Computed values

At the HSE12 level, NiAg4 (Immm) shows a density of states within about 0.2 eV of the Fermi energy of 0.259 states/eV per atom. According to WC, NbW4V5 (P4/mmm) (remark: doubtful) has a density of states within about 0.2 eV of the Fermi energy of 1.003 states/eV per atom.